Simulation summary

DFT (r2SCAN) run on ZrCo2As2 in P4/nmm, (100) surface, 5.9 Å film (remark: doubtful: it includes the strain energy of another functional's geometry) finished: surface energy σ = 1.2 J m-2
DFT (r2SCAN) run on monoclinic SrTi3O7 in P21/m finished: hole effective mass (harmonic mean over directions) = 2.304 m0, median optical transition energy E_med = 6.887 eV